DFT results

crystal, method, remark, result, experimental value
2D heterostructure W0.75Mo0.25Se2/MoS2, HSE06 with r²SCAN's spin-orbit shift, -, calculated band gap of the bottom layer 2.07 eV; calculated band gap of the top layer 1.74 eV, -
cubic Mo3Ga(110)/monoclinic MgWO4(010) interface, r²SCAN+rVV10, -, shortest interfacial contact distance 2.05 Å; interfacial dipole energy 0.342 eV, -
orthorhombic ZnGeN2, hybrid DFT (HSE06), -, calculated energy band gap 3.25 eV, band gap 3.2 eV
cubic Mo3Ge(110)/B3 BeTe(110) interface, r²SCAN+rVV10, this method failed a lab check: work of separation, work of separation 2.16 J/m^2, -
matlockite-type NdOCl(001) covered by body-centered cubic Na(100), r²SCAN+rVV10 with HSE06 band edges, this method failed a lab check: a barrier's change between two metals on one substrate; 4f levels left out, electron barrier height 0.620 eV; hole barrier height 5.32 eV, -
2D heterostructure PtS2/BiI3, HSE06 with r²SCAN's spin-orbit shift, -, calculated band gap of the bottom layer 2.16 eV; calculated band gap of the top layer 2.62 eV, -
K on InAlAs2(110), DFT (r2SCAN), -, specific interface energy γ_i -0.268 J/m^2, -
cubic TlBr(110)/4H SiC(11-20) interface, r²SCAN+rVV10, -, work of separation 0.664 J/m^2; shortest interfacial contact distance 2.36 Å; interfacial dipole energy -0.723 eV, -
P-6m2 TaN(11-20) on Cm AlGa3N4(010) [wurtzite (11-20)], r²SCAN+rVV10, -, shortest interfacial contact distance 2.03 Å; interfacial dipole energy 0.392 eV, -
cubic Laves phase YRh2(111)/hexagonal Nb2GaC(0001) interface, r²SCAN+rVV10, -, work of separation 3.79 J/m^2; shortest interfacial contact distance 2.64 Å; contact potential V_c -1.44 eV, -
Bi-doped Ni at 600 K, DFT (r2SCAN), -, ΔG_seg at grain boundaries -1.13 eV; GB segregation energy at the energetically preferred site -1.53 eV; misfit volume ΔV 12.6 Å3, -
monolayer phosphorene on Mo(110), r²SCAN+rVV10, the sheet didn't stay whole, unrelaxed work of separation W_sep 4.73 J/m^2; interface distance d 1.98 Å; contact work function 4.65 eV; vacuum-level shift ΔE_vac upon sheet adsorption -0.235 eV, -
Si/Ge0.1875Si0.8125 heterojunction on Ge(001), HSE06 + spin-orbit coupling, -, E_c(second layer) - E_c(first layer) 0.142 eV; E_v(first layer) - E_v(second layer) -0.0969 eV; calculated band gap of the first layer 0.469 eV; calculated band gap of the second layer 0.513 eV, -
body-centered cubic Ta(100)/tetragonal Ta2Se(001) interface, r²SCAN+rVV10, -, work of separation 2.25 J/m^2; shortest interfacial contact distance 2.60 Å; contact potential V_c 0.0977 eV, -
cubic ScSb(100)/cubic SrO(100) interface, r²SCAN+rVV10, this method failed a lab check: work of separation, work of separation 0.737 J/m^2, -
orthorhombic CuTe(001)/cubic AlAs(110) interface, r²SCAN+rVV10, -, shortest interfacial contact distance 3.01 Å; interfacial dipole energy -0.489 eV, -